Simulation summary

We ran r²SCAN+rVV10 on antipolar o-Hf₀.₅Zr₀.₅O₂ (Pbca) with Ti substituted at 12.5% of the cation sites (εxx = εyy = 0% referred to the polar phase's (111) plane, this phase's own lowest-energy orientation, one SQS realization, Hf₁₄Zr₁₄Ti₄O₆₄) and found that its mean Ti charge state from Bader partitioning, positive for electron loss is 2.36 e, its mean Hf charge state from Bader partitioning, positive for electron loss is 2.73 e, its mean Zr charge state from Bader partitioning, positive for electron loss is 2.69 e and its mean O charge state from Bader partitioning, positive for electron loss is -1.33 e.

When TiTaN₂ [I4₁/amd, no. 141] is calculated with DFT (r2SCAN), the mean net atomic charge of Ti from Bader (QTAIM) analysis is 1.72 e, the mean net atomic charge of Ta from Bader (QTAIM) analysis is 2.00 e and the mean net atomic charge of N from Bader (QTAIM) analysis is -1.86 e.